Computed values

Task: estimate the HSE06 ΔSCF on r2SCAN+rVV10 geometries result for an O atom (in AlClHO; bonded to H and Al, and to Zn of the surface) of the adsorbed product of the step O-AlCl2* + H2O → O-AlCl(OH)* + HCl (earlier: AlCl3 monomer binds at O-H and loses Cl as HCl) on amorphous InGaZnO4 with 6.9 OH per nm² (coverage 0.86 per nm²) (remark: not checked against measurements; one small patch, and a learned potential made the glass; the surface is metastable, as it has a lower form; the product may have lower forms).
Answer: O 1s core-level shift with respect to O bound to 2 H atoms in gaseous H2O -3.25 eV